Calculations on HfZr3NbN5 (I4mm) with r²SCAN+D3(BJ) yield an average volume per atom of 11.6 Å³ per atom. Calculations on the KGeTe3(001) surface (P-1, triclinic) (6.5 Å thick) with HSE06 hybrid DFT yield a computed Eg^dir of 0.733 eV. Calculations on Hf4Se7Te (P3m1, trigonal) with N12 yield a mean density of states in a window of roughly ±0.4 eV centred on EF of 0.201 states/eV per atom. With r2SCAN meta-GGA, we obtain for the hexagonal close-packed Sn(0001) surface (5.3 Å thick) a vacuum work function of 4.22 eV. As measured, Sn (γ) has a work function of 4.38 eV (outgassed surface, photoelectric threshold). With r2SCAN meta-GGA, we obtain for the Ni8Sn2Sb(001) surface (Immm, orthorhombic) (16.4 Å thick) a specific surface energy of 1.97 J/m^2. Calculations on a neutral Mn vacancy (4-fold site) in YMn7O12 (Im-3) (40-atom cell, from the pure elements) with BEEF-vdW (remark: not the ground state; doubtful: it includes the strain energy of another functional's geometry) yield a defect formation enthalpy ΔHf of 2.23 eV. With DFT-LDA, we obtain for the SrAu2AgZn2(11-20) surface (P-3m1, trigonal) (8.9 Å thick) (remark: doubtful: it includes the strain energy of another functional's geometry) a specific surface energy of 1.36 J/m^2. Calculations on the Co2NiAl5(100) surface (I4mm, tetragonal) (7.9 Å thick) with HSE06 hybrid DFT yield a computed E_gap of 0.00 eV.